r²SCAN+rVV10 gives Na6O(PO4)Cl (F-43m) a net spin moment of 0.00 μB per atom.
PBEsol gives ScTiCuAl4Si (No. 25) a modulus of rigidity of 80 GPa and a Young's modulus of 193 GPa.
r²SCAN+rVV10 predicts that the (101) facet of Sb2Br5Cl (No. 1) has a surface energy of 0.14 J m⁻².
r²SCAN+rVV10 predicts that Mg2Ga2WO4(OH)2Se2 (No. 156) has a net spin moment of 0.00 μB per atom.
r²SCAN+rVV10 predicts that wurtzite-derived Zn2PN3 has a bulk modulus B0 of 200 GPa.
HSE06 gives Cd2InAsS2 (No. 31) a formation energy of -0.62 eV per atom.
r²SCAN+rVV10 gives BeGaAsTe (No. 31) a net spin moment of 0.00 μB per atom.
r²SCAN+rVV10 predicts that K2MnV2O7 (No. 136) has a formation energy of -2.49 eV per atom.
r²SCAN+rVV10 gives C2H4B7N7 (Pm) a density of 1.97 g/cm^3, an energy relative to competing phases of 12 meV per atom and an atomisation energy per atom of 6.16 eV per atom.
r2SCAN gives Mg2Zr5O12 (No. 2) a net spin moment of 0.00 μB per atom.
r2SCAN predicts that K2Ba2Mg7Ga4F24 (No. 227) has a net spin moment of 0.00 μB per atom.
Boltzmann equation in r²SCAN, with Al's mass set to 69.7 predicts that ZnInAlAs2Se (No. 8) (temperature: 300, mass of: Al, mass: 69.7) has a κl,avg (300 K, BTE, r2SCAN, mass of one element modified) of 10.81 W/mK, a phonon thermal conductivity κph in the highest-κ direction at 300 K, from the Boltzmann equation with r2SCAN and a modified mass for one element of 11.70 W/mK, a lattice thermal conductivity along the least conductive direction at 300 K (BTE, r2SCAN, one element's atomic mass modified) of 9.32 W/mK, a κ_lat anisotropy ratio (max/min) at 300 K from the r2SCAN phonon BTE with mass substitution on a single element of 1.26, a κ_lat (avg., isotopically pure, 300 K, r2SCAN-BTE, mass of one element modified) of 10.92 W/mK and an average frequency-normalised phonon broadening at 300 K from Boltzmann transport in r2SCAN with a modified mass for one element of 1.01 %.